Simulation summary

* theta-Al2O3, (F_O + v_O) complex, charge 0, spin 1/2, on the O site with 3 Al at a mean 1.83 Å and the O site with 3 Al at a mean 1.79 Å, about C1 symmetry, nucleus: O with 4 Al at 1.84 to 2.00 Å, 3.21 Å from the atom with the most spin: DFT-HSE06 p contribution to the site's PAW-sphere spin magnetisation 0.014 electrons